MgZnSSe (space group Pmm2) (at 1 GPa) was studied in PET-MAD-S 1.6 (machine-learned potential), where its lattice thermal conductivity (κxx + κyy + κzz)/3 at room temperature equals 18.06 W/(m·K) and its mean phonon thermal conductivity κph at room temperature, excluding phonon-isotope scattering equals 19.27 W/(m·K).
Measurements on unstrained ZnSe (F-43m) find a thermal conductivity of 0.19 W/(cm K) (300 K, lattice part). sphalerite ZnSe (+1.12% shear strain between [110] and [001]) was studied in PET-OMat-S (machine-learned potential), where its lattice thermal conductivity (κxx + κyy + κzz)/3 at room temperature equals 15.73 W/(m·K) and its mean phonon thermal conductivity κph at room temperature, excluding phonon-isotope scattering equals 16.56 W/(m·K).